DFT results

According to r²SCAN, a dilute Se solute in Y3Pd2Si3 (#63) (remark: it replaces Si) has a heat of solution at saturation of 1.39 eV and a change of volume of 1.7 Å³ per solute atom. According to r2SCAN+rVV10, a dilute Ta solute in 3R-NbSe2 (R3m) (remark: it replaces Nb) has a heat of solution at saturation of 0.02 eV, a change of volume of 0.3 Å³ per solute atom and a solute moment of 0.4 μB. At the r²SCAN level, a dilute Mn solute in BaAg2Sn2 (I4/mmm) (remark: it replaces Ag) shows a heat of solution at saturation of 0.16 eV, a change of volume of -0.3 Å³ per solute atom and a solute moment of 4.2 μB. According to r²SCAN, a dilute Ta solute in PdIn (#221) (remark: it replaces In) has a heat of solution at saturation of 0.73 eV and a change of volume of -0.5 Å³ per solute atom. At the r²SCAN level, a dilute Si solute in ε1-Cu3Ge (Pmmn) (remark: it replaces Ge) shows a heat of solution at saturation of 0.13 eV and a change of volume of -2.9 Å³ per solute atom. At the r²SCAN level, a dilute Y solute in BaNi9As5 (P63/mmc) (remark: it replaces Ba) shows a heat of solution at saturation of 0.79 eV and a change of volume of -5.6 Å³ per solute atom. According to r²SCAN, a dilute La solute in Sr2RhO4 (#142) (remark: it replaces Sr) has a heat of solution at saturation of -0.16 eV and a change of volume of 1.3 Å³ per solute atom. According to r²SCAN, a dilute Al solute in Nb3GaC (#63) (remark: it replaces Ga) has a heat of solution at saturation of 0.05 eV and a change of volume of 0.6 Å³ per solute atom. At the r2SCAN+rVV10 level, a dilute W solute in Bi3Se4 (R-3m) (remark: it replaces Se) shows a heat of solution at saturation of 2.05 eV and a change of volume of -1.7 Å³ per solute atom. At the r2SCAN+rVV10 level, a dilute Mn solute in HfTe3 (#11) (remark: it replaces Hf) shows a heat of solution at saturation of 1.01 eV, a change of volume of -1.5 Å³ per solute atom and a solute moment of 4.0 μB. According to r²SCAN, a dilute S solute in Ba2ZrRuO6 (Fm-3m) (remark: it replaces Zr) has a heat of solution at saturation of 3.52 eV and a change of volume of 7.6 Å³ per solute atom. At the r2SCAN+rVV10 level, a dilute Si solute in Tb4Sb3 (#220) (remark: it replaces Sb) shows a heat of solution at saturation of 0.15 eV and a change of volume of -7.5 Å³ per solute atom.